First-principles data

Ge13Si3 [No. 8]; GGA-PBE; minimum first-shell coordination distance d_min of Si: 2.432 Å; largest Si–ligand distance in the first coordination shell: 2.459 Å
Sn2Si3Ge5 [No. 8]; GGA-PBEsol; minimum first-shell coordination distance d_min of Si: 2.409 Å; largest Si–ligand distance in the first coordination shell: 2.597 Å
GeSiO4 [No. 14]; GGA-PBE; minimum first-shell coordination distance d_min of Si: 1.768 Å; largest Si–ligand distance in the first coordination shell: 1.868 Å
PdRuSi2 [P21/m]; GGA-PBE; minimum first-shell coordination distance d_min of Si: 2.414 Å; largest Si–ligand distance in the first coordination shell: 3.122 Å
SnSiO4 [C2]; GGA-PBE; minimum first-shell coordination distance d_min of Si: 1.622 Å; largest Si–ligand distance in the first coordination shell: 1.642 Å
SnSi3C2Ge2 [Cm]; r²SCAN; minimum first-shell coordination distance d_min of Si: 1.894 Å; largest Si–ligand distance in the first coordination shell: 2.111 Å
GeSi3C3Sn [No. 6]; r²SCAN; minimum first-shell coordination distance d_min of Si: 1.864 Å; largest Si–ligand distance in the first coordination shell: 2.025 Å
PtPd2NiSi4 [No. 6]; GGA-PBE; minimum first-shell coordination distance d_min of Si: 2.360 Å; largest Si–ligand distance in the first coordination shell: 2.899 Å
Si8CGe7 [No. 5]; r²SCAN; minimum first-shell coordination distance d_min of Si: 1.971 Å; largest Si–ligand distance in the first coordination shell: 2.410 Å
Sn2GeSiO8 [P2/m]; GGA-PBE; minimum first-shell coordination distance d_min of Si: 1.768 Å; largest Si–ligand distance in the first coordination shell: 1.902 Å
SnSi2CGe2 [No. 8]; r²SCAN; minimum first-shell coordination distance d_min of Si: 1.893 Å; largest Si–ligand distance in the first coordination shell: 2.072 Å
Si2CGe [Pm]; GGA-PBEsol; minimum first-shell coordination distance d_min of Si: 1.918 Å; largest Si–ligand distance in the first coordination shell: 2.382 Å
Ti2SiGe [No. 12]; GGA-PBEsol; minimum first-shell coordination distance d_min of Si: 2.592 Å; largest Si–ligand distance in the first coordination shell: 3.028 Å
GeSi7 [No. 8]; GGA-PBEsol; minimum first-shell coordination distance d_min of Si: 2.344 Å; largest Si–ligand distance in the first coordination shell: 2.398 Å
Pt7PdGeSi7 [No. 6]; GGA-PBEsol; minimum first-shell coordination distance d_min of Si: 2.402 Å; largest Si–ligand distance in the first coordination shell: 2.890 Å
GeSiN2O [Cm]; GGA-PBE; minimum first-shell coordination distance d_min of Si: 1.646 Å; largest Si–ligand distance in the first coordination shell: 1.752 Å
Al2GeSiO7 [No. 8]; GGA-PBE; minimum first-shell coordination distance d_min of Si: 1.597 Å; largest Si–ligand distance in the first coordination shell: 1.703 Å
HfNiGeSi [No. 6]; GGA-PBE; minimum first-shell coordination distance d_min of Si: 2.314 Å; largest Si–ligand distance in the first coordination shell: 2.433 Å
SnSi5 [No. 12]; LDA; minimum first-shell coordination distance d_min of Si: 2.294 Å; largest Si–ligand distance in the first coordination shell: 2.571 Å
PdCoSi2 [No. 11]; GGA-PBE; minimum first-shell coordination distance d_min of Si: 2.270 Å; largest Si–ligand distance in the first coordination shell: 2.584 Å
PtNi7Si8 [No. 8]; GGA-PBE; minimum first-shell coordination distance d_min of Si: 2.274 Å; largest Si–ligand distance in the first coordination shell: 2.808 Å
Ni2GeSi [No. 4]; GGA-PBEsol; minimum first-shell coordination distance d_min of Si: 2.335 Å; largest Si–ligand distance in the first coordination shell: 2.883 Å
TiSiN2O [No. 9]; GGA-PBEsol; minimum first-shell coordination distance d_min of Si: 1.636 Å; largest Si–ligand distance in the first coordination shell: 1.738 Å
rhodium silicide [No. 14]; GGA-PBE; minimum first-shell coordination distance d_min of Si: 2.426 Å; largest Si–ligand distance in the first coordination shell: 2.802 Å